DFT results

single nitrogen atom on the (211) face of molybdenum; r2SCAN+rVV10 (remark: the slab's magnetism may be an artefact); d_min(adatom–Mo) at the saddle point of the lowest-energy hopping path 1.92 Å; zTS − z_top(clean) for the lowest-barrier hop 0.52 Å; Bader charge in the transition state (TS) of the easiest hop -1.28 e; size of the adatom's Hirshfeld spin moment at the activated state of the easiest hop 0.00 μB